{"formula": "MnP-type PdSi with its (010) face coated by a thin layer of melt-quenched Al₂O₃", "case": "layer with 51 atoms nm⁻², mean of 2 structures, cell cross-section 137 Å²", "xc": "r2SCAN + Boltzmann transport", "remark": "this method missed its lab check on pure metals; a learned potential made the layer", "complement of the specularity parameter, 1 - p (0 for specular scattering)": 0.853, "one surface's contribution to (ρ − ρ_0)d in a thick film, averaged over all current directions [μΩ cm nm]": 19.60, "resistivity size-effect coefficient per surface, Δρ × t, thick-film limit, transport along [100] [μΩ cm nm]": 14.47, "resistivity size-effect coefficient per surface, Δρ × t, thick-film limit, transport along [001] [μΩ cm nm]": 24.75}
{"formula": "Ta–N bond cleavage in TaO(OH)₂-NHTaO(OH)₂ (a cluster model of an oxidized tantalum nitride surface) by H₃PO₄ in aqueous solution", "case": "with 3 extra explicit water molecules and 1 M etchant, route where the new group first attaches to the metal", "xc": "PBE0-D3(BJ)/SMD//B3LYP-D4", "remark": "this method missed its lab check; includes the metal's uptake of water; the metal may hold too few waters; forms with a further bridge, which can be much lower, were left out", "ΔG(separated reactants → reactant complex) at 25 °C [kJ/mol]": -81.2, "ΔG‡(TS1) vs. separated reactants (Ta–O formation, 25 °C) [kJ/mol]": -62.0, "ΔG(separated reactants → intermediate) at 25 °C, with the bond still intact and a new ligand other than water on the metal [kJ/mol]": -109.4, "free energy of the second transition state (Ta–N bond breaking) relative to the isolated reactants at 25 °C [kJ/mol]": -71.7, "Gibbs free energy of the product complex relative to the separated reactants at 25 °C [kJ/mol]": -157.0}
{"formula": "a free-standing (-111) film of 6 cation layers cut from monoclinic (P21/c) HfO2", "case": "bare, doped with 2 Al for Hf and 1 O vacancy per 44 Å² cell, dopants in the outermost cation layer", "xc": "r2SCAN+rVV10", "remark": "this method missed its lab check", "solute segregation energy E_segr from the film's mid-thickness (negative for favourable segregation) [eV per Al]": -0.756}
{"formula": "Cu₂O(100) surface bearing 5.6 bridging OH groups per nm², representing the native oxide of copper", "case": "reaction [C2H3O2]* + MoCl5 → Cl* + [C2H3O2]MoCl4* at a full inhibitor layer of acetic acid (bound by AcOH + OH* → C2H3O2* + H2O; 5.6 per nm²), less one molecule per cell,, 1.43 nm² slab cell, gas phase at 10 Pa", "xc": "transition-state theory on rev-vdW-DF2//r2SCAN+rVV10", "remark": "not checked against measurements; from a constrained structure, not a true saddle; the constraint may raise the top; with estimated vibrations", "decadic logarithm of the rate coefficient in s⁻¹ for reaction out of the adsorbed state at 400 °C": 9.5}
{"formula": "pair of neutral Sc and Mn atoms in vacuum", "case": "lowest electronic state found, relative to the separated-atom limit", "xc": "scalar-relativistic Hartree-Fock", "remark": "not checked against measurements", "interaction energy ΔE_int at 1.8 Å [eV]": 5.439, "interaction energy ΔE_int at 2 Å [eV]": 3.437}
{"formula": "SiFI adsorbed on Si-terminated NbSi2(10-12)", "xc": "rev-vdW-DF2", "remark": "some starts fell apart, so it may be short-lived", "net atoms-in-molecules (AIM) charge of the adsorbate [e]": -0.26, "work function change upon adsorption at one adsorbate per 1.53 nm² [eV]": -0.08, "highest-frequency harmonic mode of the adsorbate [cm⁻¹]": 823}
{"formula": "diamond cubic Si", "sg": "Fd-3m", "case": "interstitial Sc, charge +1, spin 1, about C3v symmetry, nucleus: Si with 4 Si at 2.35 to 2.36 Å, 5.97 Å from the atom with the most spin, mean of 3 alike", "xc": "DD-PBE0 on HSE06 geometries", "remark": "the ground state is unsure", "atomic spin population (Voronoi partitioning) [electrons]": 0.006}
{"formula": "monoclinic HfO₂", "case": "substitutional Co on the Hf site (CoHf), charge 0, spin 5/2, about C1 symmetry, nucleus: O with 1 Co at 2.06 Å and 3 Hf at 2.12 to 2.22 Å, 2.06 Å from the atom with the most spin", "xc": "r2SCAN on HSE06 geometries", "remark": "a lower, rearranged state exists; in a test radical the isotropic part was over 25% off the all-electron value", "isotropic hyperfine parameter a for ¹⁷O [MHz]": -11.7, "anisotropic ¹⁷O hyperfine coupling constant b (A∥ = a + 2b) [MHz]": -3.00}
{"formula": "clean Si(001)-2×1", "case": "neutral In atom on Si's site, 2.36 nm² cell", "xc": "rev-vdW-DF2//r2SCAN+rVV10", "remark": "r2SCAN+rVV10 missed its lab check; includes a rearrangement of the surface; may include the trapping of the dopant's carrier", "segregation energy from the ninth to the fourth atomic layer (under a dimer row), negative if favourable [eV]": -0.69}
{"formula": "pair of neutral Si and Kr atoms in vacuum", "case": "for the lowest-energy unrestricted determinant found", "xc": "scalar-relativistic MP2", "remark": "unlike r2SCAN's", "excess of α over β electrons at an interatomic distance of 0.6 Å": 2, "excess of α over β electrons at an interatomic distance of 0.7 Å": 2}
{"formula": "Ce on the Zr sublattice at the 180° domain boundary on (010) in polar orthorhombic ZrO₂ (Pca2_1, No. 29)", "case": "unflipped tetragonal distortion, zero polar-layer shift across the wall, q = 0, defect at x = 0, y = 0, z = 0 of the nonpolar parent cell, areal density 1/(54 Å²) on the wall, wall migration with oxygen remaining in the same tetrahedral hole", "xc": "r2SCAN on r2SCAN+rVV10 geometries", "remark": "not checked against measurements", "activation energy of the single wall step that crosses the defect, taken in the easier direction [eV]": 0.037, "harder-direction activation barrier for a domain-wall step across the defect [eV]": 0.134, "ΔE_barrier for the DW to pass the defect, overall, easier direction [eV]": 0.302, "overall barrier to wall passage through the defect, higher-barrier direction [eV]": 0.305, "intrinsic domain-wall motion barrier (no defect) for the same wall area [eV]": 0.056}
{"formula": "AlN in the NaCl (B1) structure containing 25% zinc and 25% silicon on the metal sites", "case": "zero stress, one Al₂₄Zn₁₂Si₁₂N₄₈ special quasirandom structure (SQS)", "xc": "r2SCAN+rVV10", "remark": "this method missed its lab check", "total energy difference with respect to the wurtzite phase [meV per formula unit]": 568.3}